{"compound": "freestanding HfO₂ membrane with (100) faces and 12 cation layers, derived from the tetragonal P42/nmc polymorph", "system": "Miller indices referred to a 3.6 × 3.6 × 5.2 Å cell, clean surface", "method": "r2SCAN+rVV10", "remark": "the same calculation in HSE06 missed its lab check; it may have no barrier to the lower form; only metastable; the k-mesh can miss a band edge", "ionization energy from the bulk VBM at the surface with the higher vacuum level [eV]": 7.17, "ionization energy (IE) from the bulk VBM to the lower of the two faces' vacuum levels [eV]": 6.20}
{"compound": "unsupported (101) nanosheet comprising 7 cationic layers of m-ZrO₂ (P21/c)", "system": "bare surfaces", "method": "one-shot HSE06 on r2SCAN+rVV10 orbitals and geometries", "remark": "not checked against measurements; the k-mesh can miss a band edge", "mean ionization potential (IP) of the top and bottom surfaces [eV]": 7.13, "χ (mean of both faces) [eV]": 1.49, "calculated band-gap energy (counting any surface states) [eV]": 5.65}
{"compound": "freestanding Hf₀.₅Zr₀.₅O₂ membrane with (101) faces and 8 cation layers, derived from the centrosymmetric Pbcn polymorph", "system": "4.9 x 5.7 x 5.2 Å reference cell for hkl, interleaved Hf and Zr planes, uncovered surfaces", "method": "one-shot HSE06 on r2SCAN+rVV10 orbitals and geometries", "remark": "this method missed its lab check; it may have no barrier to the lower form; only metastable; the k-mesh can miss a band edge", "ionization energy from the bulk VBM at the surface with the higher vacuum level [eV]": 7.96, "ionization energy (IE) from the bulk VBM to the lower of the two faces' vacuum levels [eV]": 7.04}